{"formula": "Ca₇ZnGe₁₆O₄₀", "sg": "Cm", "xc": "r2SCANh", "theoretical band gap E_g [eV]": 4.56}
{"formula": "Tl2MgSnSe4", "sg": "I-42m", "xc": "HSE", "theoretical band gap E_g [eV]": 1.07}
{"formula": "BaCaSn", "sg": "Pnma", "xc": "evGW0", "theoretical band gap E_g [eV]": 0.80}
{"formula": "sillenite-type bismuth silicon oxide", "experiment": "band gap = 3.2 eV (single crystal)", "xc": "DD-r2SCANH with spin-orbit coupling", "theoretical band gap E_g [eV]": 3.73}
{"formula": "MgAl2Te2S2", "sg": "R-3m", "xc": "HSE06+D3", "theoretical band gap E_g [eV]": 2.97}
{"formula": "UIr2", "sg": "Fd-3m", "experiment": "band gap = 0 eV (a metal, no gap)", "xc": "r²SCAN", "theoretical band gap E_g [eV]": 0.00}
{"formula": "KNa₂P₃O₉", "sg": "P-1", "xc": "HSE", "theoretical band gap E_g [eV]": 7.16}
{"formula": "SnVO₄", "sg": "Cmmm", "xc": "HSE", "theoretical band gap E_g [eV]": 2.76}
{"formula": "CrVO4-type indium vanadate", "xc": "r²SCAN", "theoretical band gap E_g [eV]": 3.60}
{"formula": "Bi₂Ge₂O₇", "sg": "C2/m", "xc": "an optimally tuned hybrid with spin-orbit coupling", "theoretical band gap E_g [eV]": 3.35}
{"formula": "TiCu₃Zn", "sg": "Pnma", "xc": "r²SCAN", "theoretical band gap E_g [eV]": 0.00}
{"formula": "Sc₂Ti₂O₇", "sg": "I-4", "xc": "r2SCAN+rVV10", "theoretical band gap E_g [eV]": 3.20}